| Formula | System | Functional | Remark | Result |
|---|---|---|---|---|
| pristine Cu(111) | reaction [C4H9S]* + Ru(EtCp)2 → EtCp* + [C4H9S]Ru(EtCp) (Ru(EtCp)2 = bis(ethylcyclopentadienyl)ruthenium) at a full inhibitor layer of butanethiol (bound by BuSH → C4H9S* + ½ H2; 6.1 per nm²), less one molecule per cell,, 1.48 nm² cell | r2SCAN+rVV10 | not checked against measurements | ΔE_rxn (separated reactants → separated products) 2.65 eV |
| aqueous conversion of [SbCl(OH)2] (trigonal pyramidal, singlet) to [SbCl(OH)2(H2O)] (seesaw, singlet) | balanced by liquid water | ωB97M-V/SMD//B3LYP-D4 with 12 explicit outer waters and a learned potential's vibrations | not checked against measurements; unsure by about 10 kJ/mol | ΔG°(25 °C) 2.0 kJ mol⁻¹ |